compound  system  functional  remark  log10 of the binding constant at 25 °C
[Y(H$_2$O)$_8$]^3+ + C$_6$H$_4$O$_2$^2- = [Y(C$_6$H$_4$O$_2$)(H$_2$O)$_6$]^+ + 2 H$_2$O (aqueous)  ligand, in any protonation state: catecholate  PBE0-D3(BJ)/SMD//B3LYP-D4 with 12 explicit outer waters  the same calculation in ωB97M-V/SMD missed its lab check; the method's mean absolute error on like measurements is 2.2 log units  17.6
Cl⁻ binding to [FeCl(H$_2$O)$_5$]⁺ in water (giving [FeCl$_2$(H$_2$O)$_4$] + H$_2$O)  -  PBE0-D3(BJ)/SMD//B3LYP-D4 with 12 explicit outer waters  the same calculation in ωB97M-V/SMD missed its lab check; the method's mean absolute error on like measurements is 2.2 log units  0.8
the aqueous equilibrium [Al(H2O)6]³⁺ + C2H6O7P2²⁻ ⇌ [Al(C2H6O7P2)(H2O)5]⁺ + H2O  ligand, in any protonation state: 1-hydroxyethane-1,1-diphosphonate  PBE0-D3(BJ)/SMD//B3LYP-D4 with no outer waters  the same calculation in ωB97M-V/SMD missed its lab check; the method's mean absolute error on like measurements is 8.8 log units  23.0
[Fe(H$_2$O)$_6$]^3+ + C$_4$H$_5$NO$_4$^2- = [Fe(C$_4$H$_5$NO$_4$)(H$_2$O)$_3$]^+ + 3 H$_2$O (aqueous)  ligand, in any protonation state: iminodiacetate  LC-ωPBE-D3(BJ)/SMD//B3LYP-D4 with no outer waters  the same calculation in ωB97M-V/SMD missed its lab check; the method's mean absolute error on like measurements is 8.8 log units  37.7